{"compound": "bixbyite yttrium sesquioxide", "system": "bismuth atom occupying an yttrium lattice site, on the Y site with 6 O neighbours at a mean 2.28 Å, net spin 0 μB at charge +2 and 1 μB at charge +1", "method": "HISS + one-dimensional multiphonon theory with HSE06 coupling", "remark": "one charge is never the lowest (negative U); from an extrapolated curve; other routes probably dominate; such values missed their lab check badly, and real capture can be far faster", "electron trapping cross-section at 300 K, direct multiphonon mechanism, trap charge +2 before capture [cm²]": 1.6e-20}
{"compound": "4H-carborundum", "system": "pair made of a magnesium atom occupying a silicon lattice site and a missing silicon atom, on the hexagonal site of Si and the quasi-cubic site of Si, net spin 2 μB at charge -2 and 3 μB at charge -3", "method": "r2SCAN + one-dimensional multiphonon theory with HSE06 coupling", "remark": "the same atoms are lower as another defect; the spin is unsure; may be a broken-symmetry spin state; the pair isn't bound at some charges; other routes probably dominate; such values missed their lab check badly, and real capture can be far faster", "electron trapping cross-section at 300 K, direct multiphonon mechanism, trap charge -2 before capture [cm²]": 9.3e-23, "hole trapping cross-section at 300 K, direct multiphonon mechanism, trap charge -3 before capture [cm²]": 4.1e-24}
{"compound": "rutile SnO2", "space_group": "P42/mnm", "system": "Os on Sn's site, net spin 3 μB at charge +1 and 2 μB at charge 0", "method": "DD-r2SCAN + one-dimensional multiphonon theory with HSE06 coupling", "remark": "such values missed their lab check badly, and real capture can be far faster", "electron trapping cross-section at 300 K, direct multiphonon mechanism, trap charge +1 before capture [cm²]": 1e-15}
{"compound": "diamond cubic elemental silicon", "space_group": "Fd-3m, #227", "system": "pair made of a substitutional bismuth dopant and a substitutional carbon dopant, net spin 1 μB at charge 0 and 0 μB at charge -1", "method": "r2SCAN + one-dimensional multiphonon theory with HSE06 coupling", "remark": "from an extrapolated curve; other routes probably dominate; such values missed their lab check badly, and real capture can be far faster", "hole trapping cross-section at 300 K, direct multiphonon mechanism, trap charge -1 before capture [cm²]": 1.6e-21}
{"compound": "beta-Ga2O3", "space_group": "C2/m", "system": "vacancy of Ga next to interstitial H, on the Ga site with 4 O neighbours at a mean 1.84 Å, net spin 1 μB at charge +1 and 2 μB at charge 0, in a metastable form at charge +1", "method": "r2SCAN + one-dimensional multiphonon theory with HSE06 coupling", "remark": "may be a broken-symmetry spin state; one charge is never the lowest (negative U); the spin is unsure; the host also self-traps holes; from an extrapolated curve; other routes probably dominate; such values missed their lab check badly, and real capture can be far faster", "hole trapping cross-section at 300 K, direct multiphonon mechanism, trap charge 0 before capture [cm²]": 4.2e-20}
{"compound": "wurtzite gallium mononitride", "space_group": "P6₃mc, #186", "system": "pair made of a manganese atom occupying a gallium lattice site and a sulfur atom occupying a nitrogen lattice site, net spin 4 μB at charge +1 and 5 μB at charge 0, in a metastable form at charge +1", "method": "HSE06 + one-dimensional multiphonon theory", "remark": "the carrier changes its orbital on the way; other routes probably dominate; such values missed their lab check badly, and real capture can be far faster", "electron trapping cross-section at 300 K, direct multiphonon mechanism, trap charge +1 before capture [cm²]": 2.3e-19, "electron trapping cross-section at 150 K, direct multiphonon mechanism, trap charge +1 before capture [cm²]": 8.9e-20, "electron trapping cross-section at 450 K, direct multiphonon mechanism, trap charge +1 before capture [cm²]": 9.5e-19, "Cn (300 K, direct multiphonon capture, defect charge q = +1 before capture) [cm³/s]": 6.1e-12, "Ea of the electron capture cross section around 300 K, defect initially in charge state +1 [eV]": 0.07}
{"compound": "indium gallium zinc oxide", "space_group": "P2/m, #10", "system": "pair made of a lithium atom occupying a zinc lattice site and a nitrogen atom occupying an oxygen lattice site, with its cations ordered, on the O site with 2 Ga + 2 Zn neighbours at a mean 2.03 Å, net spin 0 μB at charge 0 and 1 μB at charge -1, in a metastable form at charge 0", "method": "HISS + one-dimensional multiphonon theory with HSE06 coupling", "remark": "one charge is never the lowest (negative U); a lower electronic state was found; other routes probably dominate; near or past the s-wave limit, so it only shows fast capture; such values missed their lab check badly, and real capture can be far faster", "hole trapping cross-section at 300 K, direct multiphonon mechanism, trap charge -1 before capture [cm²]": 2.4e-14}
{"compound": "monoclinic hafnium(IV) oxide", "system": "pair made of a strontium atom occupying a hafnium lattice site and a missing oxygen atom, on the O site with 3 Hf neighbours at a mean 2.08 Å, net spin 0 μB at charge +2 and 1 μB at charge +1, in a metastable form at charge +1", "method": "HISS + one-dimensional multiphonon theory with HSE06 coupling", "remark": "one charge is never the lowest (negative U); from an extrapolated curve; other routes probably dominate; such values missed their lab check badly, and real capture can be far faster", "electron trapping cross-section at 300 K, direct multiphonon mechanism, trap charge +2 before capture [cm²]": 1.2e-15}
{"compound": "beta-Si3N4", "space_group": "P63/m", "system": "vacancy of N next to interstitial H, on the N site with 3 Si neighbours at a mean 1.73 Å, net spin 1 μB at charge +1 and 0 μB at charge 0, in a metastable form at charge 0", "method": "HISS + one-dimensional multiphonon theory with HSE06 coupling", "remark": "one charge is never the lowest (negative U); a lower electronic state was found; such values missed their lab check badly, and real capture can be far faster", "hole trapping cross-section at 300 K, direct multiphonon mechanism, trap charge 0 before capture [cm²]": 1.5e-18}
{"compound": "ordered Hf₀.₅Zr₀.₅O₂", "space_group": "Pc, #7", "system": "carbon atom occupying an oxygen lattice site, on the O site with 2 Hf + 2 Zr neighbours at a mean 2.19 Å, and after taking an electron on the O site with 2 Hf + 2 Zr neighbours at a mean 2.19 Å, net spin 0 μB at charge +4 and 1 μB at charge +3, in a metastable form at charge +3", "method": "HISS + one-dimensional multiphonon theory with HSE06 coupling", "remark": "it has rearranged away from the named sites; the carrier changes its orbital on the way; from an extrapolated curve; near or past the s-wave limit, so it only shows fast capture; such values missed their lab check badly, and real capture can be far faster", "electron trapping cross-section at 300 K, direct multiphonon mechanism, trap charge +4 before capture [cm²]": 9.4e-13}
{"compound": "ZB indium monophosphide", "system": "native phosphorus interstitial, net spin 0 μB at charge +3 and 1 μB at charge +2", "method": "DD-r2SCAN + one-dimensional multiphonon theory with HSE06 coupling", "remark": "one charge is never the lowest (negative U); one vibration describes it poorly; from an extrapolated curve; other routes probably dominate; depends on where the coupling is taken; such values missed their lab check badly, and real capture can be far faster", "electron trapping cross-section at 300 K, direct multiphonon mechanism, trap charge +3 before capture [cm²]": 1.3e-17}
{"compound": "α-quartz silicon(IV) oxide", "system": "pair made of a germanium atom occupying a silicon lattice site and an interstitial hydrogen atom, net spin 1 μB at charge 0 and 0 μB at charge -1", "method": "DD-r2SCAN + one-dimensional multiphonon theory with HSE06 coupling", "remark": "it has rearranged away from the named sites; one charge is never the lowest (negative U); such values missed their lab check badly, and real capture can be far faster", "electron trapping cross-section at 300 K, direct multiphonon mechanism, trap charge 0 before capture [cm²]": 7.9e-23}
{"compound": "baddeleyite (zirconium(IV) oxide)", "system": "iridium atom occupying a zirconium lattice site, net spin 4 μB at charge +3 and 3 μB at charge +2", "method": "HISS + one-dimensional multiphonon theory with HSE06 coupling", "remark": "the spin is unsure; the host also self-traps holes; the repulsion is overstated; such values missed their lab check badly, and real capture can be far faster", "hole trapping cross-section at 300 K, direct multiphonon mechanism, trap charge +2 before capture [cm²]": 2.6e-21}
{"compound": "anatase titanium(IV) oxide", "space_group": "I4₁/amd, #141", "system": "copper atom occupying a titanium lattice site, net spin 4 μB at charge +1 and 3 μB at charge 0", "method": "r2SCAN + one-dimensional multiphonon theory with HSE06 coupling", "remark": "the same atoms are lower as another defect; from an extrapolated curve; other routes probably dominate; such values missed their lab check badly, and real capture can be far faster", "electron trapping cross-section at 300 K, direct multiphonon mechanism, trap charge +1 before capture [cm²]": 5.6e-23}